DFT results

Barium incorporated on the silicon sublattice (Ba_Si) in 4H-silicon carbide (P6_3mc, hexagonal) (4H, Si(k) site, q = -2) was studied in r2SCAN, where its minimum principal value of the onsite force-constant tensor Φii of the barium atom equals 17.6 eV/Å², its middle eigenvalue of the on-site force-constant matrix of Ba equals 17.6 eV/Å² and its Ba self-force constant along the stiffest principal axis equals 20.0 eV/Å².
Within r2SCAN, Ba on Mg's site in MgO (Fm-3m) (neutral) is found to have an on-site IFC of Ba (isotropic) of 19.4 eV/Å².
Within PBEsol, barium incorporated on the gallium sublattice (Ba_Ga) in cubic gallium arsenide (charge state -1, Ba relaxed off-center) (remark: its small supercell probably lowers the symmetry; from a small supercell, whose images affect the defect strongly; rough, as an atom is too loosely held to be harmonic) is found to have a minimum principal value of the onsite force-constant tensor Φii of the barium atom of 3.7 eV/Å², a middle eigenvalue of the on-site force-constant matrix of Ba of 3.9 eV/Å² and a Ba self-force constant along the stiffest principal axis of 10.5 eV/Å².